Crystal, Case, Theory, Remark, Harmonic vibrational frequency [1/cm]
α-cristobalite SiO2(101) slab bearing 4.9 single silanols (≡Si-OH) per square nanometer of surface, "band of the bend of OH bonded to Si (mixed with the Si-O stretch of OH bonded to Si; motion of the slab's own bonds; the higher in wavenumber of 2 such; one mode per cell) at the reacting site after the step Mg-O-H* + HfCl4 → Mg-O-HfCl3* + HCl (earlier: MgCp2 binds at O-H and loses Cp as CpH, then H2O replaces the grafted group's Cp with OH, releasing CpH), cell area 1.6 nm²", GGA-PBEsol, such values missed their lab check in r2SCAN+rVV10; the product may have lower forms, 954